When Ba2IrAgC in P4/mmm is calculated with r²SCAN, the interband ε2 (0.5 eV) is 1.0, the interband ε2 (0.75 eV) is 2.0, the interband ε2 (1 eV) is 3.8, the interband ε2 (1.25 eV) is 11, the interband ε2 (1.5 eV) is 19 and the interband ε2 (2 eV) is 13. When Nb2WCo9 in P4/mmm is calculated with r²SCAN, the resistivity times mean free path along worst axis is 23.1 ×10⁻¹⁶ Ω m² and the spin polarisation of current is -25 %. We ran r²SCAN on Hf2Li2Se6U in C2/m, no. 12 and found that its sizes of spin moments (with spin-orbit coupling, U) is 2.33 μB, its sizes of spin moments (with spin-orbit coupling, Hf) is 0.20 μB and its net spin moment (with spin-orbit coupling) is 3.49 μB per formula unit. We ran r²SCAN on MgWB4 in P6/mmm and found that its formation energy is -0.26 eV per atom. We ran r²SCAN on Ca2CuGe in P21/m, no. 11 and found that its formation energy is -0.45 eV per atom. When Fe2GaNi6 in C2/m, no. 12 is calculated with r²SCAN, the electrons per atom (filled shells, Fe 3d) is 6.6, the band centre from the Fermi level (filled shells, Fe 3d) is -3.51 eV, the electrons per atom (filled shells, Ni 3d) is 8.8, the band centre from the Fermi level (filled shells, Ni 3d) is -2.33 eV, the electrons per atom (filled shells, Ga 4s) is 1.3 and the band centre from the Fermi level (filled shells, Ga 4s) is -7.89 eV. We ran r2SCAN+rVV10 on BiPtTe in Pmn21 and found that its nearest neighbours (Pt–Te) is 2.70 Å and its nearest neighbours (Bi–Pt) is 2.77 Å. We ran r²SCAN on Mg7Sr3Zn4 in C2/m, no. 12 and found that its mean Bader charge (Sr) is 1.27 e, its mean Bader charge (Mg) is 0.91 e and its mean Bader charge (Zn) is -2.55 e. When Ag3Pd2Sc3 in P-62m, no. 189 is calculated with r²SCAN, the resistivity times mean free path along worst axis is 15.4 ×10⁻¹⁶ Ω m². When C22H10F8 in P21/c is calculated with r2SCAN+rVV10, the calculated least direct gap is 3.22 eV. When Cu2MgSr2 in P4/mbm, no. 127 is calculated with r²SCAN, the reflectance (450 nm) is 50 %, the reflectance (550 nm) is 68 %, the reflectance (633 nm) is 74 % and the reflectance (650 nm) is 74 %. We ran r²SCAN on AgAuY2 in P4/mmm, no. 123 and found that its interband ε2 (3 eV) is 5.7 and its interband ε2 (5 eV) is 5.4. We ran r²SCAN on orthorhombic AlDyPd and found that its colour CIELAB (L*) is 81, its colour CIELAB (a*) is 0.00, its colour CIELAB (b*) is 4 and its colour CIELAB (C*) is 4. We ran r²SCAN on Ta2Ru3In in P4/mmm and found that its field gradient Vzz (Ta) is 6.78 ×10²¹ V/m², its field gradient's asymmetry (Ta) is 0.00, its quadrupole coupling size (Ta) is 520 MHz, its highest NQR line (Ta) is 111 MHz, its field gradient Vzz (In) is -3.84 ×10²¹ V/m² and its field gradient's asymmetry (In) is 0.00. When MnO8RbRu2 in P-1, no. 2 is calculated with r²SCAN, the formation energy is -1.27 eV per atom. When Cr2O10P3 in P21/m, no. 11 is calculated with r2SCAN+U, the states at the Fermi level is 0.18 per eV per atom. We ran r²SCAN on HfMnPt6 in P4/mmm and found that its shear modulus is 97.2 GPa, its Young's modulus is 256 GPa, its Poisson ratio is 0.32, its density is 18.7 g/cm³, its hydrostatic bulk modulus is 236 GPa and its universal anisotropy index is 0.34. When BiNiNbO5 in P-1 is calculated with r2SCAN+U, the volume is 14.4 Å³ per atom. When C6H5ClIN in P212121 is calculated with r2SCAN+rVV10, the mean Bader basin volume (C) is 10.5 Å³, the mean Bader basin volume (H) is 5.5 Å³, the mean Bader basin volume (N) is 15.8 Å³, the mean Bader basin volume (I) is 42.6 Å³ and the mean Bader basin volume (Cl) is 31.9 Å³. When NiO6Pt2Rb2 in C2/m, no. 12 is calculated with r2SCAN+U, the energy above hull is 0.0 meV/atom, the density is 7.41 g/cm³ and the formation energy with spin-orbit coupling is -1.209 eV/atom. When MnNb6Ru5 in Immm, no. 71 is calculated with r²SCAN, the largest spin moment within a sphere is 2.41 μB. When Ni6P5Sc2 in I4/mmm, no. 139 is calculated with r²SCAN, the mean Bader charge (Sc) is 1.62 e, the mean Bader charge (Ni) is 0.03 e and the mean Bader charge (P) is -0.68 e. We ran r²SCAN on GaRu4Ti5 in P4/mmm, no. 123 and found that its field gradient Vzz (Ga) is -1.60 ×10²¹ V/m², its field gradient's asymmetry (Ga) is 0.00, its quadrupole coupling size (Ga) is 6.63 MHz and its highest NQR line (Ga) is 3.31 MHz. We ran r²SCAN on GaIn12Sr2 in P4/nbm, no. 125 and found that its formation energy is -0.27 eV per atom.